Calculations on AsGaO₆Sn (space group P-31c, No. 163) with r2SCAN yield a m_e* of 0.24 m_e. Calculations on K3NpO4 (space group P2/c) with r2SCAN yield a m_e* of 31.00 m_e.